First-principles data

RPBE//rev-vdW-DF2 predicts that dissociation of adsorbed cyclo[CH2CH2CH2CH2CH2] into cyclo[CH2CH2CH2CH2CH]* and H* on Ru(0001) (remark: not checked against measurements) has a reaction energy E_rxn, non-interacting separate adsorbates of 0.31 eV.